Calculated properties

At the DFT (r2SCAN) level, Ba2Mn2S5 in C2/m, #12 shows a cell volume per atom of 24.4 Å^3/atom.
At the DFT (r2SCAN) level, Sc5Sb3 in Pnma shows a cell volume per atom of 23.3 Å^3/atom.